Task: estimate the MACE-MPA-0+D3(BJ) (machine-learned potential) result for ordered YTa$_{0.5}$Nb$_{0.5}$O$_4$ in C2, #5.
Answer: bulk modulus 151 GPa

Q: What does PET-OMAD-S (machine-learned potential) give for cubic ZrO2 in Fm-3m?
A: The bulk modulus is 245 GPa.
In the lab, ZrO2 (cubic, Fm-3m) shows a bulk modulus of 239 GPa (film, nanostructure, nanocrystalline, 5-10 nm grains, stabilizer-free, derived from indentation, nanoindentation).